Computed values

| formula | space group | system | theory | calculated band gap [eV] |
|---|---|---|---|---|
| MgV2Rh3 | P4/mmm | (101) surface, 10.9 Å film | HSE06 | 0.00 |